Compound & System & Functional & Remark & Result \\
\hline
amorphous InGaZnO4 & O atom (bonded to 1 In, 1 Ga and 1 Zn; 3.75 Å from the defect) at interstitial H (charge -1; as H on metal; nearest metals Ga at 1.7 Å, Zn at 1.7 Å, Ga at 3.0 Å, In at 3.3 Å and Ga at 3.4 Å) & HSE06 on r²SCAN geometries & such values missed their lab check; a learned potential made the glass; the structure isn't a minimum in HSE06; usually not the lowest form at this charge & ¹⁷O C_Q 5.02 MHz \\
a-In–Ga–Zn–O with cation ratio In:Ga:Zn = 2:1:2 & O atom (bonded to 2 Ga and 1 Zn; 3.49 Å from the defect) at an O vacancy holding one H (charge -1; as H on metal; the missing O was bonded to 1 In, 1 Ga and 1 Zn; nearest metals Ga at 1.8 Å, Zn at 2.0 Å, In at 2.5 Å, Zn at 3.0 Å and Zn at 3.3 Å) & r2SCAN & such values missed their lab check; a learned potential made the glass; it may ionize in a larger cell; metals trap two of the electrons, and in HSE06 such forms are almost never as stable as charge +1; includes a lasting rearrangement of the glass; the sign means little, as η is near 1 & ¹⁷O C_Q -3.96 MHz; electric-field-gradient (EFG) asymmetry η 0.94 \\
gallium zinc oxide (amorphous, 1 Ga per 5 Zn) & O atom (bonded to 1 Ga and 3 Zn; to 1 Ga and 2 Zn without the defect; 3.93 Å from the defect) at an O vacancy (charge +2; the missing O was bonded to 4 Zn; nearest metals Zn at 1.9 Å, Zn at 2.4 Å, Zn at 2.7 Å, Zn at 2.8 Å and Ga at 3.1 Å) & r2SCAN & such values missed their lab check; a learned potential made the glass; includes a lasting rearrangement of the glass; the sign means little, as η is near 1 & ¹⁷O C_Q -2.90 MHz; electric-field-gradient (EFG) asymmetry η 0.95 \\
a-In–Ga–Zn–O with cation ratio In:Ga:Zn = 3:1:2 & O atom (bonded to 1 In, 2 Ga and 1 Zn; 3.79 Å from the defect) at interstitial H (charge -1; as a hydroxyl; nearest metals In at 2.6 Å, In at 2.6 Å, Ga at 2.7 Å, Zn at 2.8 Å and In at 3.1 Å) & r2SCAN & such values missed their lab check; a learned potential made the glass; it may ionize in a larger cell; metals trap two of the electrons, and in HSE06 such forms are almost never as stable as charge +1 & ¹⁷O C_Q -3.74 MHz; electric-field-gradient (EFG) asymmetry η 0.30 \\
amorphous In-Ga-Zn oxide (In:Ga:Zn = 1:1:2) & O atom (bonded to 2 Ga and 1 Zn at 1.85 to 1.95 Å), defect-free, quenched sample 3 & LAK on r²SCAN geometries & such values missed their lab check; a learned potential made the glass & ¹⁷O C_Q 3.34 MHz \\
amorphous In-Ga-Zn oxide (In:Ga:Zn = 4:1:1) & O atom (bonded to 2 In, 1 Ga and 1 Zn; 3.37 Å from the defect) at interstitial H (charge -1; as a hydroxyl; nearest metals In at 2.4 Å, Zn at 2.6 Å, In at 2.8 Å, In at 2.8 Å and In at 3.1 Å) & HSE06 on r²SCAN geometries & such values missed their lab check; a learned potential made the glass; metals trap two of the electrons, and in HSE06 such forms are almost never as stable as charge +1; includes a lasting rearrangement of the glass & ¹⁷O C_Q 2.86 MHz \\